## In3HfF7 [Cm]
DFT (r2SCAN) results
electron mass within layers: 0.70 m_e
electron density of states mass: 1.5 m_e
effective density of conduction states at 300 K: 4.6e+19 per cm³
distance to the next conduction band: 0.47 eV
hole mass: 1.3 m_e
hole mass within layers: 2.2 m_e